First-principles data

PBEsol gives a slab model of the (100) surface of F4FeMg (approximately 10 Å in thickness, {110}-oriented in the parent tetragonal frame, bromine in place of the outermost fluorine) (remark: doubtful) an electron work function of 5.1 eV.
PBEsol gives a (010)-oriented surface of Al5Fe2Ni3 (C2/m, no. 12) (4.0 Å slab) (remark: doubtful) an electron work function of 4.7 eV.
PBE predicts that a (110)-oriented surface of LiPtSc2 (Fm-3m, no. 225) (4.7 Å slab) has an electron work function of 3.4 eV.
PBEsol gives a slab model of the (111) surface of cobalt disilicide (approximately 9 Å thick, with Fe on the outermost Si sites) an electron work function of 4.1 eV.